wurtzite CoO(0001) with 5.7 bridging OH per nm² (a model of cobalt's native oxide) versus amorphous SiO2 with 4.1 OH per nm², initial uptake of HfCl4 after the inhibitor aniline (100 Pa; a full layer wherever it stays), at 10 Pa precursor by transition-state theory on optB88-vdW//r2SCAN+rVV10 (no better than guessing on published processes) (remark: r2SCAN+rVV10 missed its lab check on sticking probabilities; first steps on ideal surfaces, not a film's selectivity; one patch of a glass that a learned potential made; the slab has a lower form; this approach missed its lab check on selectivity; this method nearly closes the oxide's gap; uptake on oxidised Co may be too high) → log10 of the uptake rate on oxidised Co over that on SiO2 at 150 °C 0.0